LiAlO2 (P41212), (001) surface, 4.7 Å film by PBEsol -> computed smallest direct gap 3.527 eV
PbSnO$_2$ (No. 129) by HSE06@PBE -> computed smallest direct gap 2.400 eV